HfGeTi2O8 (Pmm2) by DFT (PBE) (remark: doubtful: it includes the strain energy of another functional's geometry) -> formation energy -2.65 eV per atom